TiSi2 (Cmcm), C49 structure, axes a < c < b, in tension along [010], other stresses relaxed; RPBE (remark: the same calculation in r2SCAN missed its lab check); ideal strength in tension (first peak of the true stress vs. strain curve) 20.0 GPa
ruthenium (P6_3/mmc), ordered alloy with Ti substituting for 1 of 16 Ru atoms, neutral Ru15Ti supercell, space group P-6m2, uniaxial tension along [0001], all other stress components relaxed; PBEsol (remark: not checked against measurements; earlier instabilities weren't tested; the pure host has one before its peak); ideal strength in tension (first peak of the true stress vs. strain curve) 39.1 GPa; engineering tensile strain at peak stress 12.5 %; relative change in theoretical tensile strength σth vs. the pure host -17.9 %
GaN (P63mc), ordered alloy with Al on 1 of 8 Ga sites, wurtzite structure, neutral Ga7AlN8 cell of symmetry P3m1, in tension along [0001], other stresses relaxed; PBEsol (remark: not checked against measurements; earlier instabilities weren't tested); ideal strength in tension (first peak of the true stress vs. strain curve) 34.5 GPa; engineering tensile strain at peak stress 14 %; relative change in theoretical tensile strength σth vs. the pure host 2.8 %
indium arsenide (F-43m), uniaxial tension along [100] superimposed on a constant hydrostatic pressure of 8 GPa, other stress components relaxed, stress and strain relative to the hydrostatic state; r²SCAN (remark: not checked against measurements; in r2SCAN an instability sets in before the peak); ideal strength in tension (first peak of the true stress vs. strain curve) 18.1 GPa; engineering tensile strain at peak stress 30 %
aluminum nitride (F-43m), tensile axis ∥ [100], all other σij = 0; HSE06 on r2SCAN geometries (remark: the same calculation in r2SCAN missed its lab check; in r2SCAN an instability sets in before the peak); estimated ideal tensile strength σ_ideal at the r2SCAN peak-stress strain 100.3 GPa
beryllium selenide (F-43m), tensile axis ∥ [110], all other σij = 0; PBEsol (remark: the same calculation in r2SCAN missed its lab check); ideal strength in tension (first peak of the true stress vs. strain curve) 15.8 GPa
rhodium (Fm-3m), uniaxial tension along [111] superimposed on a constant hydrostatic pressure of 4 GPa, other stress components relaxed, stress and strain relative to the hydrostatic state; r²SCAN (remark: not checked against measurements; run without spin, though a magnetic state lies lower at the highest stress; in r2SCAN an instability sets in before the peak); ideal strength in tension (first peak of the true stress vs. strain curve) 43.2 GPa; engineering tensile strain at peak stress 22.5 %
Σ3 (111)[1-10] symmetric tilt GB of CsCl-prototype RhAl, 28-site bicrystal supercell, smallest width 4.2 Å, 12 Å between boundaries, stretched along the boundary normal at 0 K with lateral dimensions fixed, 450 eV energy cutoff; PBEsol (remark: not checked against measurements; usually a few % past an instability); theoretical tensile strength from the maximum of the normal stress–strain curve 21.2 GPa
Ti2AlN (P63/mmc), MAX-phase structure, in tension along [10-10], other stresses relaxed; r²SCAN (remark: this method missed its lab check); ideal strength in tension (first peak of the true stress vs. strain curve) 25.8 GPa; ideal strength normalized by Young's modulus 0.085
titanium nitride (Fm-3m), ordered alloy with P substituting for 1 of 8 N atoms, neutral Ti8N7P cell of symmetry Fm-3m, in tension along [100], other stresses relaxed; PBEsol (remark: not checked against measurements; earlier instabilities weren't tested; the pure host has one before its peak); ideal strength in tension (first peak of the true stress vs. strain curve) 31.9 GPa; engineering tensile strain at peak stress 15 %; relative change in theoretical tensile strength σth vs. the pure host -4.1 %
substitutional Bi at the Σ9 (221)[1-10] symmetric tilt grain boundary of fcc Cu, 0 K tensile test normal to the grain boundary with no lateral cell relaxation, one Bi atom for every 0.39 nm² of boundary, 80-site bicrystal model measuring 5.1 Å in its narrowest direction with a boundary every 12 Å; r²SCAN (remark: not checked against measurements; less sure, as a step didn't converge; a rearranged structure's, as it gave way in part first, so it may depend much on the loading steps; usually a few % past an instability); theoretical tensile strength from the maximum of the normal stress–strain curve 10.0 GPa
palladium monosilicide (Pnma), structure type MnP, lattice parameters b < a < c, [010] tensile test under uniaxial stress conditions; r²SCAN (remark: this method missed its lab check; in r2SCAN an instability sets in before the peak); ideal strength in tension (first peak of the true stress vs. strain curve) 15.2 GPa; ideal strength normalized by Young's modulus 0.182